- (100) HfNi2Ge2 surface in P4/nmm, 5.6 Å slab: hybrid DFT (HSE06) work function 4.35 eV
- full-Heusler SnCo2Hf, Ni at the Co position (Ni_Co), on 1 of 16 sublattice sites: DFT-PBEsol density of states within about 0.4 eV of the Fermi level 0.572 states/eV per atom, spin polarisation near the Fermi level -11.97 %, largest spin moment on one atom 1.038 μB